crystal; space group; method; volume per atom [A^3/atom]
Li3YAs2; C2/m; r2SCAN; 17.5